Simulation summary

Formula & Symmetry & Functional & Volume per atom [Å³ per atom] \\
\hline
BiAgBaSeS$_2$ & Pm & DFT-PBEsol & 26 \\